Simulation summary

When the (1 0 0) surface plane of Ru2GeSi (#4) (14.4 Å thick film) is calculated with PBE, the surface formation energy is 1.77 J/m^2.
When the (0001) surface plane of D024 HfPd3 (#194) (20.9 Å thick film) is calculated with PET-OMAD-S (machine-learned potential), the surface formation energy is 1.68 J/m^2.
We ran r2SCAN on the (1 0 0) surface plane of NiBiP (#29) (12.0 Å thick film) (remark: doubtful: it includes the strain energy of another functional's geometry) and found that its surface formation energy is 0.43 J/m^2.
When the (0 1 0) surface plane of ferroelectric sodium nitrite (5.4 Å thick film) is calculated with PBEsol+D3(BJ) (remark: doubtful: it includes the strain energy of another functional's geometry), the surface formation energy is 0.47 J/m^2.
We ran PBE on the (1 0 0) surface plane of Ag2ZnSiSe4 (#82) (6.0 Å thick film) and found that its surface formation energy is 0.34 J/m^2.
We ran rev-vdW-DF2 on the (1 0 0) surface plane of LaIrGe3 (#107) (4.5 Å thick film) (remark: doubtful: it includes the strain energy of another functional's geometry) and found that its surface formation energy is 1.14 J/m^2.
When the (11-20) surface plane of MoSi3C4 (#156) (4.6 Å thick film) is calculated with r2SCAN (remark: doubtful: it includes the strain energy of another functional's geometry), the surface formation energy is 2.51 J/m^2.
We ran MACE-MPA-0 (machine-learned potential) on the (110) surface of RhO2 (P42/mnm) (6.3 Å film) and found that its surface formation energy is 0.79 J/m^2.
When the (001) surface of Ta2NbGe6 (C222) (20.4 Å film) is calculated with PBEsol (remark: doubtful: it includes the strain energy of another functional's geometry), the surface formation energy is 2.06 J/m^2.
When the (1 0 0) surface plane of In2GaSb3 (#119) (9.2 Å thick film) is calculated with MACE-MPA-0 (machine-learned potential), the surface formation energy is 0.39 J/m^2.
We ran MACE-MPA-0 (machine-learned potential) on the (1 0 0) surface plane of GaBP2 (#115) (15.8 Å thick film) and found that its surface formation energy is 0.69 J/m^2.
We ran PBE on the (110) surface of TiAgAl2 (P4/mmm) (10.2 Å film) (remark: doubtful: it includes the strain energy of another functional's geometry) and found that its surface formation energy is 1.30 J/m^2.
We ran PBE on the (110) surface of chalcopyrite CuGaSe2 (I-42d) (13.8 Å film) (remark: doubtful: it includes the strain energy of another functional's geometry) and found that its surface formation energy is 0.32 J/m^2.
When the (11-20) surface of SnCdSeTe (R3m) (6.5 Å film) is calculated with PBE, the surface formation energy is 0.13 J/m^2.
When the (1 0 1) surface plane of BaCr2As2 (#139) (3.8 Å thick film) is calculated with SevenNet-0 (machine-learned potential) (remark: not the ground state), the surface formation energy is 0.71 J/m^2.
We ran EAM (force field) on the (0001) surface plane of 4H-copper (14.5 Å thick film) and found that its surface formation energy is 1.22 J/m^2. When Cu (Fm-3m) is measured, the mean surface energy is 1.78 J/m².
When the (0 1 0) surface plane of ScInN2 (#12) (6.5 Å thick film) is calculated with PBEsol, the surface formation energy is 2.11 J/m^2.
We ran PET-OMAD-S (machine-learned potential) on the (0 1 0) surface plane of MgCdZn2O4 (#38) (7.9 Å thick film) and found that its surface formation energy is 2.45 J/m^2.
We ran PBEsol on the (11-20) surface plane of WAlN2 (#156) (4.5 Å thick film) and found that its surface formation energy is 1.78 J/m^2.
We ran rVV10 on the (1 1 0) surface plane of TaNbRu2 (#123) (8.6 Å thick film) (remark: doubtful: it includes the strain energy of another functional's geometry) and found that its surface formation energy is 2.55 J/m^2.
When the (10-10) surface plane of Al2InGaO6 (#164) (8.2 Å thick film) is calculated with LDA, the surface formation energy is 1.33 J/m^2.
We ran MACE-MPA-0 (machine-learned potential) on the (0 1 0) surface plane of MnP-type platinum silicide (3.6 Å thick film) and found that its surface formation energy is 1.14 J/m^2.
We ran WC on the (0 1 0) surface plane of NbW (#65) (6.7 Å thick film) (remark: doubtful: it includes the strain energy of another functional's geometry) and found that its surface formation energy is 2.99 J/m^2.
We ran PBEsol on the (0 1 0) surface plane of TiNbMo2 (#44) (8.8 Å thick film) and found that its surface formation energy is 2.63 J/m^2.
When the (11-20) surface plane of CdHgSeTe (#156) (8.8 Å thick film) is calculated with PET-OMat-S (machine-learned potential), the surface formation energy is 0.11 J/m^2.
When the (110) surface of Si2CGe (I-42d) (8.8 Å film) is calculated with LDA (remark: doubtful: it includes the strain energy of another functional's geometry), the surface formation energy is 1.72 J/m^2.
We ran PBEsol on the (10-10) surface plane of Pb5Sb (#155) (3.4 Å thick film) and found that its surface formation energy is 0.49 J/m^2.
When the (1 1 0) surface plane of chalcopyrite zinc tin phosphide (#122) (4.0 Å thick film) is calculated with PBEsol, the surface formation energy is 0.67 J/m^2.
We ran LDA on the (0 1 0) surface plane of MnP-type palladium monogermanide (7.1 Å thick film) (remark: doubtful: it includes the strain energy of another functional's geometry) and found that its surface formation energy is 1.43 J/m^2.
When the (1 1 0) surface plane of LaSO (#64) (10.7 Å thick film) is calculated with r2SCAN, the surface formation energy is 0.97 J/m^2.
We ran MACE-MPA-0 (machine-learned potential) on the (1 0 0) surface plane of CoNi2Si6 (#71) (5.7 Å thick film) and found that its surface formation energy is 1.36 J/m^2.
When the (1 1 0) surface plane of LiGaS2 (lithium gallium sulfide) (#122) (8.0 Å thick film) is calculated with optB88-vdW (remark: doubtful: it includes the strain energy of another functional's geometry), the surface formation energy is 0.67 J/m^2.